Simulation summary

the gas-phase protolysis Rh(acac)(cod) + (CH3)2NNH2 → Rh(CH3N(CH3)NH)(cod) + Hacac, Hacac: acetylacetone (enol), acac: acetylacetonate, cod: 1,5-cyclooctadiene by ωB97M-V//ωB97X-D3(BJ) (remark: this method missed its lab check on activation energies; the saddle lies below the separated products) → 298 K activation enthalpy for the singlet channel measured from the separated-reactant asymptote 74.0 kJ mol⁻¹
protonolysis channel of the gas-phase NbBr5 + CH3CH(CH3)OH reaction leading to Nb(CH3CH(CH3)O)Br4 + HBr by r²SCAN-D4//ωB97X-D3(BJ) (remark: the same calculation in ωB97M-V missed its lab check on activation energies) → 298 K activation enthalpy for the singlet channel measured from the separated-reactant asymptote -19.0 kJ mol⁻¹
the gas-phase protolysis TaCp(CO)4 + HCOOH → Ta(HCOO)(CO)4 + CpH by r²SCAN-D4//ωB97X-D3(BJ) (remark: the same calculation in ωB97M-V missed its lab check on activation energies) → 298 K activation enthalpy for the singlet channel measured from the separated-reactant asymptote 113.2 kJ mol⁻¹
homogeneous gas-phase protolytic reaction between Sn(NH2)Cl3 and NH3 producing Sn(NH2)2Cl2 and HCl by PBE0-D3(BJ)//ωB97X-D3(BJ) (remark: the same calculation in ωB97M-V missed its lab check on activation energies; the saddle lies below the separated products) → 298 K activation enthalpy for the singlet channel measured from the separated-reactant asymptote 31.3 kJ mol⁻¹
gas-phase oxidative addition RhCp(CO) + HF → RhHCpF(CO) by r²SCAN-D4//ωB97X-D3(BJ) (remark: the same calculation in ωB97M-V missed its lab check on activation energies) → 298 K activation enthalpy for the singlet channel measured from the separated-reactant asymptote -22.2 kJ mol⁻¹
gas-phase abstraction Co(EtCp)2 + H → Co(cyclo[C(CHCH3)CHCHCHCH])(EtCp) + H2 by r²SCAN-D4//ωB97X-D3(BJ) (remark: the same calculation in ωB97M-V missed its lab check on activation energies) → Δ‡H at 298 K (triplet PES, referenced to separated reactants) -19.9 kJ mol⁻¹
gas-phase protolysis Rh(EtCp)(CO)2 + CH3CH2OH → Rh(CH3CH2O)(CO)2 + EtCpH, EtCpH: 1-ethylcyclopentadiene by ωB97M-V//ωB97X-D3(BJ) (remark: this method missed its lab check on activation energies; the saddle lies below the separated products) → 298 K activation enthalpy for the singlet channel measured from the separated-reactant asymptote 99.8 kJ mol⁻¹
metathesis reaction BCl(CH3)2 + Al(CH3)3 → B(CH3)3 + Al(CH3)2Cl in the gas phase by CCSD(T)//ωB97X-D3(BJ) (remark: not checked against measurements) → 298 K activation enthalpy for the singlet channel measured from the separated-reactant asymptote -20.3 kJ mol⁻¹
the gas-phase protolysis SiH(N(CH3)2)3 + CH3OH → SiH(N(CH3)2)2(OCH3) + HN(CH3)2 by r²SCAN-D4//ωB97X-D3(BJ) (remark: the same calculation in ωB97M-V missed its lab check on activation energies) → 298 K activation enthalpy for the singlet channel measured from the separated-reactant asymptote 49.8 kJ mol⁻¹
the gas-phase protolysis B(CH3)3 + CH3OH → B(CH3)2(OCH3) + CH4 by PW6B95-D3(BJ)//ωB97X-D3(BJ) (remark: the same calculation in ωB97M-V missed its lab check on activation energies) → 298 K activation enthalpy for the singlet channel measured from the separated-reactant asymptote 77.8 kJ mol⁻¹
the gas-phase protolysis TaCl4F + HF → TaCl3F2 + HCl by r²SCAN-D4//ωB97X-D3(BJ) (remark: the same calculation in ωB97M-V missed its lab check on activation energies) → 298 K activation enthalpy for the singlet channel measured from the separated-reactant asymptote -22.3 kJ mol⁻¹
reaction PtCl2(CO)2(g) + Si2Cl6(g) → Pt(SiCl3)Cl(CO)2(g) + SiCl4(g) by ωB97M-V//ωB97X-D3(BJ) (remark: not checked against measurements) → 298 K activation enthalpy for the singlet channel measured from the separated-reactant asymptote 182.8 kJ mol⁻¹
gas-phase protolysis ScCp2Cl + HCOOH → Sc(HCOO)Cp2 + HCl by PBE0-D3(BJ)//ωB97X-D3(BJ) (remark: the same calculation in ωB97M-V missed its lab check on activation energies; the saddle lies below the separated products) → 298 K activation enthalpy for the singlet channel measured from the separated-reactant asymptote -26.3 kJ mol⁻¹
homogeneous gas-phase protolytic reaction between AlH(CH3)Cl and H2 producing AlH2Cl and CH4 by r²SCAN-D4//ωB97X-D3(BJ) (remark: the same calculation in ωB97M-V missed its lab check on activation energies) → 298 K activation enthalpy for the singlet channel measured from the separated-reactant asymptote 103.2 kJ mol⁻¹
gas-phase reaction Ir(hfac)(CO)2 + HCl → IrH(hfac)Cl(CO)2, hfac: hexafluoroacetylacetonate by ωB97M-V//ωB97X-D3(BJ) (remark: this method missed its lab check on activation energies) → 298 K activation enthalpy for the singlet channel measured from the separated-reactant asymptote 79.3 kJ mol⁻¹
gas-phase oxidative addition Rh(EtCp) + HF → RhH(EtCp)F by ωB97M-V//ωB97X-D3(BJ) (remark: this method missed its lab check on activation energies) → Δ‡H at 298 K (triplet PES, referenced to separated reactants) 46.1 kJ mol⁻¹
homogeneous gas-phase protolytic reaction between In(CH3)3 and H2O2 producing In(CH3)2(OOH) and CH4 by PBE0-D3(BJ)//ωB97X-D3(BJ) (remark: the same calculation in ωB97M-V missed its lab check on activation energies) → 298 K activation enthalpy for the singlet channel measured from the separated-reactant asymptote 21.2 kJ mol⁻¹
homogeneous gas-phase protolytic reaction between WF3I3 and HI producing WF2I4 and HF by PW6B95-D3(BJ)//ωB97X-D3(BJ) (remark: the same calculation in ωB97M-V missed its lab check on activation energies) → 298 K activation enthalpy for the singlet channel measured from the separated-reactant asymptote 68.0 kJ mol⁻¹
vapor-phase abstraction reaction of CoH(PF3)4 with hydrogen atoms producing Co(PF3)4 and H2 by r²SCAN-D4//ωB97X-D3(BJ) (remark: the same calculation in ωB97M-V missed its lab check on activation energies; part of the path wasn't followed, so the barrier may be higher) → enthalpy of activation at 298 K (doublet pathway, from separated reactants) -61.8 kJ mol⁻¹
gas-phase abstraction Ru(dmbd)(CO)3 + Br → Ru(CH3C(CH2)C(CH2)CH2)(CO)3 + HBr, dmbd: 2,3-dimethylbutadiene by r²SCAN-D4//ωB97X-D3(BJ) (remark: the same calculation in ωB97M-V missed its lab check on activation energies; the saddle lies below the separated products) → enthalpy of activation at 298 K (doublet pathway, from separated reactants) -16.6 kJ mol⁻¹
homogeneous gas-phase protolytic reaction between ZrCl4 and HBr producing ZrBrCl3 and HCl by CCSD(T)//ωB97X-D3(BJ) (remark: the same calculation in ωB97M-V missed its lab check on activation energies; its basis overbinds saddles with such heavy atoms, so the barrier is probably too low) → 298 K activation enthalpy for the singlet channel measured from the separated-reactant asymptote 22.0 kJ mol⁻¹
the gas-phase abstraction SiH(CH3)3 + CH3 → SiH(CH2)(CH3)2 + CH4 by ωB97M-V//ωB97X-D3(BJ) (remark: this method missed its lab check on activation energies) → enthalpy of activation at 298 K (doublet pathway, from separated reactants) 51.2 kJ mol⁻¹
homogeneous gas-phase protolytic reaction between GeCl4 and HBr producing GeBrCl3 and HCl by CCSD(T)//ωB97X-D3(BJ) (remark: the same calculation in ωB97M-V missed its lab check on activation energies; its basis overbinds saddles with such heavy atoms, so the barrier is probably too low) → 298 K activation enthalpy for the singlet channel measured from the separated-reactant asymptote 144.2 kJ mol⁻¹
the gas-phase ligand exchange MoO2Br2 + GeH4 → MoH(O)2Br + GeH3Br by ωB97M-V//ωB97X-D3(BJ) (remark: not checked against measurements) → 298 K activation enthalpy for the singlet channel measured from the separated-reactant asymptote 119.2 kJ mol⁻¹
reaction GaF3(g) + SiHCl3(g) → Ga(SiCl3)F2(g) + HF(g) by CCSD(T)//ωB97X-D3(BJ) (remark: not checked against measurements; its basis overbinds saddles with such heavy atoms, so the barrier is probably too low) → 298 K activation enthalpy for the singlet channel measured from the separated-reactant asymptote 138.5 kJ mol⁻¹
homogeneous gas-phase protolytic reaction between SiHClI2 and HCl producing SiCl2I2 and H2 by CCSD(T)//ωB97X-D3(BJ) (remark: the same calculation in ωB97M-V missed its lab check on activation energies; its basis overbinds saddles with such heavy atoms, so the barrier is probably too low) → 298 K activation enthalpy for the singlet channel measured from the separated-reactant asymptote 180.0 kJ mol⁻¹
homogeneous gas-phase protolytic reaction between TiF4 and HBr producing TiBrF3 and HF by PW6B95-D3(BJ)//ωB97X-D3(BJ) (remark: the same calculation in ωB97M-V missed its lab check on activation energies) → 298 K activation enthalpy for the singlet channel measured from the separated-reactant asymptote 52.1 kJ mol⁻¹
gas-phase reaction Ru(cyclo[CHCHCHCHN])(EtCp) + Si(NH2)4 → Ru(cyclo[CHCHCHCHN])(NHSi(NH2)3) + EtCpH, second reactant: a molecular model of an amino group; surface modeled: silicon nitride; EtCpH: 1-ethylcyclopentadiene by r²SCAN-D4//ωB97X-D3(BJ) (remark: not checked against measurements; the saddle lies below the separated products; another of the model's groups binds in the highest saddle, which may lie too low) → 298 K activation enthalpy for the singlet channel measured from the separated-reactant asymptote 161.7 kJ mol⁻¹
SiH3N(CH3)2(g) + CH3CH2OH(g) → SiH2(N(CH3)2)(OCH2CH3)(g) + H2(g) by PBE0-D3(BJ)//ωB97X-D3(BJ) (remark: the same calculation in ωB97M-V missed its lab check on activation energies) → 298 K activation enthalpy for the singlet channel measured from the separated-reactant asymptote 98.9 kJ mol⁻¹
the gas-phase abstraction Al(CH3)3 + CF3 → Al(CH2)(CH3)2 + CHF3 by PW6B95-D3(BJ)//ωB97X-D3(BJ) (remark: the same calculation in ωB97M-V missed its lab check on activation energies) → enthalpy of activation at 298 K (doublet pathway, from separated reactants) 24.4 kJ mol⁻¹
the gas-phase addition MoOCl4 + H2S → Mo(OH)(SH)Cl4 by PW6B95-D3(BJ)//ωB97X-D3(BJ) (remark: not checked against measurements) → 298 K activation enthalpy for the singlet channel measured from the separated-reactant asymptote 118.0 kJ mol⁻¹
the gas-phase protolysis MoOCl4 + CH3SH → MoO(CH3S)Cl3 + HCl by ωB97M-V//ωB97X-D3(BJ) (remark: this method missed its lab check on activation energies) → 298 K activation enthalpy for the singlet channel measured from the separated-reactant asymptote 13.4 kJ mol⁻¹